Simulation summary

## ZnNi2O3(O2) in C2/m
r2SCAN meta-GGA results
crystal elongation from the Wulff construction: 1.06
flatness of the equilibrium crystal habit: 1.551
relative area of the most exposed facet family in the Wulff construction: 43 %
weighted surface energy of the Wulff shape: 0.66 J m⁻²
formation energy E_f of 5 nm NPs: -0.917 eV/atom
particle sphericity from the Wulff construction: 0.82

## wurtzite InAs, F in an interstitial position (Fᵢ)
the study of a defect (r²SCAN+rVV10, against HSE06's band edges) results
formation energy of the defect with the Fermi level at mid-gap, under growth conditions that favour it: 0.91 eV
formation energy of the interstitial with the Fermi level at midgap, referenced to the pure element: -2.63 eV

## LuCrB₄ in #55
r²SCAN+rVV10 results
magnetic moment: 0.00 μB per atom

## KGeAs in #186, (112̄0) surface plane
r2SCAN meta-GGA results
surface energy γ: 0.51 J m⁻²

## V₃N₂ in #167
r2SCAN meta-GGA results
density ρ: 6.18 g/cm³
energy relative to the most stable decomposition products: 47 meV/atom
cohesive energy E_c: 5.87 eV/atom
electronic density of states at the Fermi level N(E_F): 0.70 per eV per atom

## AgCuMgSnTe₄ in #82
the study of doping limits (r²SCAN+rVV10, against HSE06's band edges) results
n-type doping limit below the CBM: 0.38 eV
p-type doping limit above the VBM: 0.05 eV

## Y6Ni2Cu in Immm
r²SCAN+rVV10 results
formation energy per atom: -0.19 eV/atom

## Zr4C3N in R-3m
GGA-PBEsol results
density ρ: 6.88 g/cm³
energy relative to the most stable decomposition products: 10 meV/atom
electronic density of states at the Fermi level N(E_F): 0.16 per eV per atom